Calculated properties

| crystal | case | theory | remark | result |
|---|---|---|---|---|
| aqueous Ge-Si scission with F⁻ as the etching species (GeH(SiH₃)F-SiH₃ cluster for SiGe) | 3 further explicit waters, etchant at 1 mol/L, associative path | ωB97M-V/SMD//B3LYP-D4 | this method missed its lab check | reactant complex (RC) electronic energy relative to infinitely separated reactants -36.3 kJ mol⁻¹; ΔE‡_el (separated reactants → TS1, Ge-F bond formation) -32.7 kJ mol⁻¹; electronic energy of intermediate 1 (adduct) referenced to the infinitely separated reactants -54.2 kJ mol⁻¹; E_elec rel. to isolated reactants (2nd intermediate, bond broken, new group on centre) 71.9 kJ mol⁻¹; TS3 electronic energy (H transfer, vs. free reactants) 87.3 kJ mol⁻¹; electronic energy ΔE of the product complex referenced to the free reactants -64.5 kJ mol⁻¹ |
| Si-N bond breaking by acid hydrolysis (H₃O⁺ in water, Si3N4 cluster model Si(NHSiH₃)(OH)₂-NHSiH₃) | 3 further explicit waters, etchant at 1 mol/L, associative path | ωB97M-V/SMD//B3LYP-D4 | this method missed its lab check | reactant complex (RC) electronic energy relative to infinitely separated reactants -53.9 kJ mol⁻¹; ΔE‡_el (separated reactants → TS1, Si-O bond formation) -32.4 kJ mol⁻¹; electronic energy of intermediate 1 (adduct) referenced to the infinitely separated reactants -56.4 kJ mol⁻¹; relative electronic energy of TS2 (H transfer, separated reactants as zero) -42.8 kJ mol⁻¹; electronic energy of the addition intermediate Int2 relative to the separated-reactant asymptote -48.2 kJ mol⁻¹; TS3 electronic energy (H transfer, vs. free reactants) -42.0 kJ mol⁻¹ |
| aqueous SiH₂(NH₂)-NHSiH₃ + H2O reaction assisted by H₃PO₄ (Si–N cleavage, cluster model of hydrogen-rich nitride or polysilazane) | 3 further explicit waters, etchant at 1 mol/L, associative path | ωB97M-V/SMD//B3LYP-D4 | this method missed its lab check | reactant complex (RC) electronic energy relative to infinitely separated reactants -61.5 kJ mol⁻¹; ΔE‡_el (separated reactants → TS1, Si-O bond formation) -68.4 kJ mol⁻¹; electronic energy of intermediate 1 (adduct) referenced to the infinitely separated reactants -103.6 kJ mol⁻¹; electronic energy of the transition state involving 2 hydrogen transfers (TS2) referenced to the infinitely separated reactants -63.4 kJ mol⁻¹; electronic energy of the addition intermediate Int2 relative to the separated-reactant asymptote -116.7 kJ mol⁻¹; electronic energy of transition state 3, where the silicon–oxygen bond forms, relative to infinitely separated reactants -93.4 kJ mol⁻¹ |
| cleavage by aqueous H₃PO₄ of the Hf–N bond in a Hf(OH)₃-NHHf(OH)₃ cluster modeling the oxidized surface of hafnium nitride | 3 further explicit waters, etchant at 1 mol/L, a path on which the metal first binds the new group | ωB97M-V/SMD//B3LYP-D4 | this method missed its lab check; includes the metal's uptake of water; the metal may hold too few waters; forms with a further bridge, which can be much lower, were left out | reactant complex (RC) electronic energy relative to infinitely separated reactants -235.4 kJ mol⁻¹; ΔE‡_el (separated reactants → TS1, Hf-O bond formation) -221.2 kJ mol⁻¹; electronic energy change from separated reactants to the intermediate in which the metal has gained a ligand other than water and the bond is still intact -301.0 kJ mol⁻¹; electronic energy ΔE of the product complex referenced to the free reactants -346.0 kJ mol⁻¹ |
| Si–O bond cleavage by H2O in the gallium silicate cluster Si(OH)₃-OGa(OH)₂(H₂O) in aqueous solution | 3 further explicit waters, in pure water, associative path | ωB97M-V/SMD//B3LYP-D4 | this method missed its lab check; includes the metal's uptake of water; the metal may hold too few waters; forms with a further bridge, which can be much lower, were left out | reactant complex (RC) electronic energy relative to infinitely separated reactants -78.8 kJ mol⁻¹; ΔE‡_el (separated reactants → TS1, Si-O bond formation) -14.9 kJ mol⁻¹; electronic energy of intermediate 1 (adduct) referenced to the infinitely separated reactants -18.0 kJ mol⁻¹; relative electronic energy of TS2 (H transfer, separated reactants as zero) 5.6 kJ mol⁻¹; electronic energy of the addition intermediate Int2 relative to the separated-reactant asymptote -30.8 kJ mol⁻¹; ΔEel of the Si–O bond-breaking transition state TS3 vs. separated reactants -11.6 kJ mol⁻¹ |
| the aqueous cleavage of the Si-Si bond of SiH3-SiH3 (a cluster model of silicon) by OH⁻ | 3 further explicit waters, etchant at 1 mol/L, associative path | ωB97M-V/SMD//B3LYP-D4 | this method missed its lab check | reactant complex (RC) electronic energy relative to infinitely separated reactants -16.6 kJ mol⁻¹; ΔE‡_el (separated reactants → TS1, Si-O bond formation) -13.8 kJ mol⁻¹; electronic energy of intermediate 1 (adduct) referenced to the infinitely separated reactants -28.8 kJ mol⁻¹; electronic energy of transition state 2, where the silicon–silicon bond breaks, relative to infinitely separated reactants -17.0 kJ mol⁻¹; E_elec rel. to isolated reactants (2nd intermediate, bond broken, new group on centre) -24.9 kJ mol⁻¹; TS3 electronic energy (H transfer, vs. free reactants) -23.3 kJ mol⁻¹ |
| reaction Si(OH)₃-OTi(OH)₃ + HF + H₃O⁺ (aqueous Si–O cleavage, Ti silicate cluster model) | 3 further explicit waters, etchant at 1 mol/L, its parts already together, associative path | ωB97M-V/SMD//B3LYP-D4 | this method missed its lab check; includes the metal's uptake of water; the metal may hold too few waters; forms with a further bridge, which can be much lower, were left out | reactant complex (RC) electronic energy relative to infinitely separated reactants -69.6 kJ mol⁻¹; ΔE‡_el (separated reactants → TS1, Si-F bond formation) -36.1 kJ mol⁻¹; electronic energy of intermediate 1 (adduct) referenced to the infinitely separated reactants -72.9 kJ mol⁻¹; relative electronic energy of TS2 (H transfer, separated reactants as zero) -59.2 kJ mol⁻¹; electronic energy of the addition intermediate Int2 relative to the separated-reactant asymptote -76.0 kJ mol⁻¹; TS3 electronic energy (H transfer, vs. free reactants) -28.6 kJ mol⁻¹ |
| hydrolysis of the In–As bond in the InAs cluster model InCl₂(H₂O)-AsH₂ by H2O in aqueous solution | 3 further explicit waters, in pure water, hydrolysis | ωB97M-V/SMD//B3LYP-D4 | this method missed its lab check; includes the metal's uptake of water; the metal may hold too few waters | reactant complex (RC) electronic energy relative to infinitely separated reactants -46.6 kJ mol⁻¹; electronic energy of the first transition state relative to the separated reactants (H transfer) 50.6 kJ/mol; electronic energy of the intermediate relative to the separated reactants (with the bond whole and no new group other than water on the metal) -5.9 kJ/mol; second-step (In–As bond scission) transition-state electronic energy relative to the reactants at infinite separation 7.0 kJ mol⁻¹; electronic energy ΔE of the product complex referenced to the free reactants 2.8 kJ mol⁻¹ |
| OH⁻ attack on the germanium model cluster Ge(GeH₃)₃-H in water with cleavage of the Ge–H bond | 3 further explicit waters, etchant at 1 mol/L, direct path with no adduct | ωB97M-V/SMD//B3LYP-D4 | this method missed its lab check | reactant complex (RC) electronic energy relative to infinitely separated reactants -24.5 kJ mol⁻¹; electronic energy of the intermediate (bond cleaved, new group on the center) relative to the separated reactants 59.2 kJ mol⁻¹; relative electronic energy of TS2 (H transfer, separated reactants as zero) 72.7 kJ mol⁻¹; electronic energy ΔE of the product complex referenced to the free reactants -9.3 kJ mol⁻¹ |
| OH⁻ attack on a Si(NH₂)₃-NHCH₃ cluster representing SiCN with Si–N bond rupture in aqueous medium | 3 further explicit waters, etchant at 1 mol/L, associative path | ωB97M-V/SMD//B3LYP-D4 | this method missed its lab check | reactant complex (RC) electronic energy relative to infinitely separated reactants -40.4 kJ mol⁻¹; ΔE‡_el (separated reactants → TS1, Si-O bond formation) 1.6 kJ mol⁻¹; electronic energy of intermediate 1 (adduct) referenced to the infinitely separated reactants -36.8 kJ mol⁻¹; relative electronic energy of TS2 (H transfer, separated reactants as zero) -33.7 kJ mol⁻¹; electronic energy of the addition intermediate Int2 relative to the separated-reactant asymptote -58.9 kJ mol⁻¹; ΔEel of the Si–N bond-breaking transition state TS3 vs. separated reactants -42.1 kJ mol⁻¹ |
| combined attack of HF(aq) and H₃O⁺(aq) that cleaves the Si–N bond in silicon nitride modeled as the cluster Si(NH₂)₂(OH)-NH₂ | 3 further explicit waters, etchant at 1 mol/L, its parts already together, associative path | ωB97M-V/SMD//B3LYP-D4 | this method missed its lab check | reactant complex (RC) electronic energy relative to infinitely separated reactants -101.4 kJ mol⁻¹; ΔE‡_el (separated reactants → TS1, Si-F bond formation) -95.1 kJ mol⁻¹; electronic energy of the intermediate (IM, adduct) relative to the separated-reactant asymptote -215.8 kJ mol⁻¹; second-step (Si–N bond scission) transition-state electronic energy relative to the reactants at infinite separation -142.5 kJ mol⁻¹; electronic energy ΔE of the product complex referenced to the free reactants -265.2 kJ mol⁻¹ |
| aqueous Ge-Si scission with F⁻ as the etching species (GeHF₂-SiH₃ cluster for SiGe) | 3 further explicit waters, etchant at 1 mol/L, associative path | ωB97M-V/SMD//B3LYP-D4 | this method missed its lab check | reactant complex (RC) electronic energy relative to infinitely separated reactants -33.7 kJ mol⁻¹; electronic energy of intermediate 1 (adduct) referenced to the infinitely separated reactants -67.7 kJ mol⁻¹; relative electronic energy of TS2 (Ge–O bond forming, separated reactants = 0) -12.7 kJ mol⁻¹; electronic energy of the addition intermediate Int2 relative to the separated-reactant asymptote -20.1 kJ mol⁻¹; ΔEel of the Ge–Si bond-breaking transition state TS3 vs. separated reactants 81.5 kJ mol⁻¹; electronic energy of the third intermediate relative to the separated reactants (with the bond broken and a new group on the center) 68.7 kJ/mol |
| aqueous cleavage of the Ge-H bond of GeH(GeH3)2-H (a cluster model of germanium) by water (helped by ethylenediamine) | 3 further explicit waters, etchant at 1 mol/L, associative path | ωB97M-V/SMD//B3LYP-D4 | this method missed its lab check | reactant complex (RC) electronic energy relative to infinitely separated reactants -27.5 kJ mol⁻¹; ΔE‡_el (separated reactants → TS1, Ge-O bond formation) 75.9 kJ mol⁻¹; electronic energy of intermediate 1 (adduct) referenced to the infinitely separated reactants 71.5 kJ mol⁻¹; E_elec rel. to isolated reactants (2nd intermediate, bond broken, new group on centre) 81.2 kJ mol⁻¹; TS3 electronic energy (H transfer, vs. free reactants) 86.5 kJ mol⁻¹; electronic energy ΔE of the product complex referenced to the free reactants -6.6 kJ mol⁻¹ |
| Ga-As bond breaking by H₂SO₄(aq) in GaAs modeled as a Ga(OH)₂(H₂O)-AsH₂ cluster | 3 further explicit waters, etchant at 1 mol/L, its parts already together, a path on which the metal first binds the new group | ωB97M-V/SMD//B3LYP-D4 | this method missed its lab check; includes the metal's uptake of water; the metal may hold too few waters | reactant complex (RC) electronic energy relative to infinitely separated reactants -115.4 kJ mol⁻¹; electronic energy of the first transition state relative to the separated reactants (H transfer) -44.1 kJ/mol; electronic energy of the first intermediate relative to the separated reactants (with the bond whole and no new group other than water on the metal) -78.8 kJ/mol; relative electronic energy of TS2 (Ga–O bond forming, separated reactants = 0) -71.6 kJ mol⁻¹; ΔE_elec (separated reactants → Int2, bond intact, new metal-bound group other than H2O) -104.9 kJ mol⁻¹; ΔEel of the Ga–As bond-breaking transition state TS3 vs. separated reactants -95.9 kJ mol⁻¹ |
| Ge–H bond rupture by F⁻(aq) in the Ge model cluster GeH(GeH₃)₂–H | 1 further explicit water, etchant at 1 mol/L, direct path with no adduct | ωB97M-V/SMD//B3LYP-D4 | this method missed its lab check; with so few waters the separated reactants lie too high, so the etchant seems too reactive | reactant complex (RC) electronic energy relative to infinitely separated reactants -12.9 kJ mol⁻¹; electronic energy of the transition state relative to the separated reactants (Ge-F forms, Ge-H breaks and H transfer) 115.4 kJ/mol; electronic energy ΔE of the product complex referenced to the free reactants 10.5 kJ mol⁻¹ |
| Ge cluster model GeH(GeH₃)(OH)-GeH₃ undergoing Ge-Ge oxidation by HO₂⁻ in water | 3 further explicit waters, etchant at 1 mol/L, one-step oxidation | ωB97M-V/SMD//B3LYP-D4 | this method missed its lab check | reactant complex (RC) electronic energy relative to infinitely separated reactants -41.3 kJ mol⁻¹; electronic energy of the transition state relative to the separated reactants (2 Ge-O bonds form, Ge-Ge breaks, O-O breaks and H transfer) 22.2 kJ/mol; electronic energy ΔE of the product complex referenced to the free reactants -409.5 kJ mol⁻¹ |